Simulation summary

formula	symmetry	system	method	result
rhombohedral PdRuF₆	No. 148	(101̄0) surface plane, 4.3 Å film	hybrid DFT (HSE06)	net magnetic moment μ 0.25 μ_B/atom
NiAuAgIn2	P3m1	-	DFT (r2SCAN)	a 4.453 Å; unit-cell edge length c 5.531 Å